Calculations on the elementary step cod* + O* → cyclo[CH2CH2CHCHCH2CHCHCH]* + OH* on the Pt(111) surface (cod: 1,5-cyclooctadiene) with optB88-vdW//rev-vdW-DF2 (remark: the same calculation in rev-vdW-DF2 missed its lab check) yield an activation energy relative to the separately adsorbed reactants of 0.99 eV. Calculations on F* + NH3* → HF* + NH2* on Al-terminated NiAl(100) with optB88-vdW//rev-vdW-DF2 (remark: the same calculation in rev-vdW-DF2 missed its lab check; a lower minimum lies just before the saddle; a reactant or product has no intact minimum) yield an activation energy relative to the separately adsorbed reactants of 1.83 eV. Calculations on the reaction TiBr4* + SiI3* → TiBr3* + SiBrI3* on Si/Ti-terminated C54-TiSi2(131) (axes a < b < c) with rev-vdW-DF2 (remark: this method missed its lab check; a reactant or product has no intact minimum; further bonds break past the saddle) yield an activation energy relative to the separately adsorbed reactants of 1.01 eV. With optB88-vdW//rev-vdW-DF2, we obtain for oxygen-assisted abstraction Rh(CH2CHCH2)3* + O* → Rh(CH2CHCH2)2(CH2CHCH)* + OH* on Rh(211) precovered with 7.9 O per nm² (1.78 nm² cell) (remark: the same calculation in rev-vdW-DF2 missed its lab check on clean surfaces' barriers; the layer rearranges into a higher form than its reference, and a lower one may exist; the barrier may be far too high, as the path may not begin at the reactant's lowest pose) an activation energy relative to the separately adsorbed reactants of 1.54 eV. Calculations on the reaction MoO2(acac)2* + O* → MoO2(CH3C(O)CC(CH3)O)(acac)* + OH* on Mo(110) precovered with 4.6 O per nm² (1.75 nm² cell, acac: acetylacetonate) with optB88-vdW//rev-vdW-DF2 (remark: the same calculation in rev-vdW-DF2 missed its lab check on clean surfaces' barriers) yield an activation energy relative to the separately adsorbed reactants of 1.36 eV. With rev-vdW-DF2, we obtain for EtCp + O → cyclo[C(CH2CH2)CHCHCHCH] + OH (all species adsorbed on Ir(100)) (remark: this method missed its lab check) an activation energy relative to the separately adsorbed reactants of 0.90 eV. With RPBE//rev-vdW-DF2, we obtain for the reaction Ni(tmeda)Cl2* + Si* → Ni(tmeda)Cl* + SiCl* on Ni/Si-terminated NiSi(111) precovered with 2.6 Si per nm² (1.54 nm² cell, tmeda: tetramethylethylenediamine) (remark: an adsorbed state may be short-lived; further bonds break past the saddle) an activation energy relative to the separately adsorbed reactants of 0.59 eV. With optB88-vdW//rev-vdW-DF2, we obtain for Al(N(CH3)2)2* + RuCl4* → Al(N(CH3)2)2Cl* + RuCl3* on the Al/Ru-terminated RuAl(110) surface (remark: the same calculation in rev-vdW-DF2 missed its lab check) an activation energy relative to the separately adsorbed reactants of 0.39 eV. Calculations on TaI5* + Al* → TaI4* + AlI* at the Al-terminated (110) facet of Al3Ta with 17.2 Al per nm² already preadsorbed (1.4 nm² cell) with optB88-vdW//rev-vdW-DF2 (remark: the same calculation in rev-vdW-DF2 missed its lab check on clean surfaces' barriers; the surface itself rearranges; close to its periodic image, so may depend on the cell's size; the barrier may be too low, as DFT didn't follow the whole path; a lower minimum lies just before the saddle; DFT didn't follow the whole path) yield an activation energy relative to the separately adsorbed reactants of 0.31 eV. With RPBE//rev-vdW-DF2, we obtain for the reaction Ru(C2H5)Cp(CO)2* + O* → Ru(C2H5)Cp(CO)* + CO2* on Ru(0001) precovered with 7.5 O per nm² (1.59 nm² cell) (remark: an adsorbed state may be short-lived; the barrier may be far too high, as the path may not begin at the reactant's lowest pose; the barrier may be too low, as DFT didn't follow the whole path) an activation energy relative to the separately adsorbed reactants of 2.28 eV. With optB88-vdW//rev-vdW-DF2, we obtain for the surface step ZrCl4* + AlH2* → AlH2Cl* + ZrCl3* at the Al-terminated (110) facet of D0_23-type ZrAl3 (remark: the same calculation in rev-vdW-DF2 missed its lab check) an activation energy relative to the separately adsorbed reactants of 0.48 eV. With RPBE//rev-vdW-DF2, we obtain for the reaction TiCpCl3* + SiCl3* → TiCpCl2* + SiCl4* on Si/Ti-terminated Ti5Si3(0001) (remark: the program warned about an electronic state; close to its periodic image, so may depend on the cell's size; only an estimate, as no saddle converged) an activation energy relative to the separately adsorbed reactants of 2.31 eV. Calculations on the surface step CoH(PF3)4* + H* → Co(PF3)4* + H2* on the Si-terminated CoSi2(111) surface carrying 8.1 preadsorbed H per nm² (1.49 nm² cell) with optB88-vdW//rev-vdW-DF2 (remark: the same calculation in rev-vdW-DF2 missed its lab check on clean surfaces' barriers; the layer has a lower arrangement that the search missed; further bonds break past the saddle) yield an activation energy relative to the separately adsorbed reactants of 1.19 eV. With rev-vdW-DF2, we obtain for Al(CH3CH(CH2)CH3)2* + CuCl* → Al(CH3CH(CH2)CH3)2Cl* + Cu* on the Al/Cu-terminated (101) surface of θ-CuAl2 (remark: this method missed its lab check; the saddle is only one stage's, and another may be higher; DFT didn't follow the whole path) an activation energy relative to the separately adsorbed reactants of 0.02 eV. Calculations on the reaction Ni(CH2CHCH2)(Cp)* + H* → Ni(CH2CHCH2)* + CpH* on Al-terminated Ni2Al3(10-11) with rev-vdW-DF2 (remark: this method missed its lab check; the path may rise further; only an estimate, as no saddle converged) yield an activation energy relative to the separately adsorbed reactants of 0.39 eV. Calculations on AlI2* + CuI* → AlI3* + Cu* on Al/Cu-terminated η2-CuAl(001) (b < c < a setting) with r²SCAN+rVV10//rev-vdW-DF2 (remark: the same calculation in rev-vdW-DF2 missed its lab check; a lower path, on which other bonds change too, may exist) yield an activation energy relative to the separately adsorbed reactants of 1.02 eV.